Simulation summary

HSE06 gives V_In near the Al2O3/In-terminated InP(001) interface (depth 1.2 Å into InP from interface 1 (top cation-terminated InP(001)/Al2O3 interface), bonded to 2 O and 2 P) (remark: one site in one model; the defect moves or rebonds away from this site; includes a wider rearrangement of the stack; not converged with the cell's size; a charge may be bound only by the small cell; this method missed its lab check) a trap energy E_T − E_V for the +3/+1 transition, with respect to the InP valence band of 0.46 eV, a depth of the (+3/+1) level below the InP conduction band minimum of 0.86 eV, a thermodynamic transition level ε(+3/+1) relative to the valence band maximum of amorphous Al2O3 of 2.19 eV and an E_CBM(a-Al2O3) − ε(+3/+1) of 3.25 eV.